Crystal & Symmetry & System & Functional & Remark & Result \\
\hline
LuPdIn & P-62m & -1% biaxial strain in the (0001) plane & r2SCAN & - & density of states within about 0.2 eV of the Fermi level 0.584 states/eV per atom; mean in-plane stress, positive in tension -1.498 GPa \\
Pt$_3$Al$_7$ & Im$\bar{3}$m, No. 229 & - & PET-MAD-S 1.6 (machine-learned potential) & - & volume 16.9 Å³/atom \\
BST 50/50 & R3m, No. 160 & - & rigid-ion Morse (force field) & doubtful & volume 12.5 Å³/atom \\
Sr$_2$PbSnO$_6$ & Fm$\bar{3}$m, No. 225 & - & PBEsol & - & formation energy -1.98 eV/atom \\
Sc2Zr2O7 & Fd-3m & - & SevenNet-0 (machine-learned potential) & - & formation energy -3.22 eV/atom \\
NbZrGe$_2$O$_8$ & Pmm2, No. 25 & - & LDA & doubtful: it includes the strain energy of another functional's geometry & formation energy -2.53 eV/atom \\
TiZrPTe$_2$ & - & isolated sheet & PBEsol & - & lattice constant a 3.687 Å; mean distance to the nearest neighbour 2.638 Å; height between the outermost atoms 6.454 Å \\
PtNi$_3$ & Pm$\bar{3}$m, No. 221 & in the unit cell of MnNi$_3$ & LDA & - & calculated band gap 0.00 eV \\
GaAlN2 & P3m1 & - & GW (G₀W₀@PBE) & - & calculated band gap 4.08 eV \\
TaCr4CN4 & P3m1 & - & MACE-MPA-0 (machine-learned potential) & - & elastic constant C44 100.0 GPa; Poisson's ratio (Hill average) 0.300; longitudinal speed of sound in a polycrystal 6.966 km/s; transverse speed of sound in a polycrystal 3.721 km/s; elastic Debye temperature 600.1 K \\
CsRbMnHgF$_6$ & I$\bar{4}$m2, No. 119 & - & LDA+U & - & largest spin moment on one atom 3.049 μB \\
Ga2SiTe & P3m1 & -1% biaxial strain in the (0001) plane & LDA & without LO-TO splitting & highest zone-center phonon 397 cm-1 \\